First-principles data

crystal; case; functional; remark; strongest-binding-site segregation energy, relative to the most stable site in bulk Ru (negative if bound) [eV]
Mo at the (11-24)[1-100] symmetric tilt boundary in hexagonal close-packed Ru; 1.55 solute atoms/nm²; PBEsol; the same calculation in r2SCAN missed its lab check; -0.17